Computed values

optB88-vdW predicts that FePt3B2 in Fmm2 (remark: doubtful: it includes the strain energy of another functional's geometry) has a ΔEf of 0.02 eV atom⁻¹. AM05 predicts that Ni₃In₂Sn in No. 191 has a ΔEf of -0.25 eV atom⁻¹.